Computed values

| Formula | Space group | System | Theory | Remark | Result |
|---|---|---|---|---|---|
| monoclinic InSe | - | 2D sheet, 1 ML | PBE+D3(BJ) | - | VBM depth below vacuum 5.44 eV |
| AuInSn2 | P-6m2, #187 | zinc at the gold position, x_Zn = 12.5% | r²SCAN | - | density of states within about 0.4 eV of the Fermi energy 0.433 states/eV per atom |
| W3GeSi5(010) surface | Fmm2, #42 | thickness t = 20.7 Å | PW91 | - | work function Φ 4.38 eV |
| ordered Mg0.25Cd0.5Hg0.25Se(010) surface | Cm, #8 | thickness t = 10.7 Å | GGA-PBEsol | - | VBM depth below vacuum 5.72 eV |
| Al2GaB3N3P3(10-10) surface | P31m, #157 | thickness t = 9.6 Å | PBE+D3(BJ) | - | E_surf 1.70 J m-2 |
| Nb3NiZn | I4mm, #107 | - | DFT-LDA | - | density of states within about 0.2 eV of the Fermi energy 0.705 states/eV per atom |
| WFeCo2P2(100) surface | Pmn2_1, #31 | thickness t = 3.6 Å | GGA-PBE | doubtful: it includes the strain energy of another functional's geometry | E_surf 2.30 J m-2 |
| Hf2Zr2CN3 | C2/m, #12 | - | GGA-PBE | - | atomic volume 12.2 Å3/atom |